DFT results

K₂AlInSb₂ (potassium aluminum indium antimonide) (P2₁/m), (4+4) SL by PET-OMAD-S (machine-learned potential) => cell volume per atom 34 A^3/atom
Ti₂MoCu intermetallic (P4/mmm) by DFT-r2SCAN => cell volume per atom 15 A^3/atom
Ti₂Co₃Ir₃ intermetallic (R3̄m), (1+1) SL by DFT-HSE06 (remark: doubtful: a missing or small moment may come from starting with too little spin, or none) => cell volume per atom 13 A^3/atom
B₂AsP (P4̄m2), (3+3) SL by DFT-PBEsol => cell volume per atom 13 A^3/atom
Li₂Au₂Ni intermetallic (P4/mmm), (1+1) SL by DFT-PBEsol => cell volume per atom 14 A^3/atom
Y₃Ru₂Cd intermetallic (P4/mmm) by DFT-r2SCAN => cell volume per atom 22 A^3/atom
ScHfRuCo intermetallic (P4mm) by SevenNet-l3i5 (machine-learned potential) => cell volume per atom 16 A^3/atom
FeCo₂Zn intermetallic (Fm3̄m) by DFT-PBEsol => cell volume per atom 11 A^3/atom
Co₈FeAg intermetallic (P2/m), (1+1) SL by DFT-PBEsol => cell volume per atom 11 A^3/atom
Co₂AgSn intermetallic (P4/mmm) by MACE-MPA-0 (machine-learned potential) => cell volume per atom 15 A^3/atom
Mo₂Fe₃Co₂Ni₃ intermetallic (Pc), (2+2) SL by MACE-MPA-0 (machine-learned potential) => cell volume per atom 12 A^3/atom
Fe₂PtPdSiGe (P4mm), (2+2) SL by PET-OMat-S (machine-learned potential) => cell volume per atom 14 A^3/atom